First-principles data

formula	case	theory	remark	adsorption energy (against half a free Al2Cl6 molecule) [eV]
AlCl3 adsorbed on a free monolayer of MoS2, with one top S in 16 missing	coverage 0.72 per nm², intact	rev-vdW-DF2//r2SCAN+rVV10	not checked against measurements	-0.16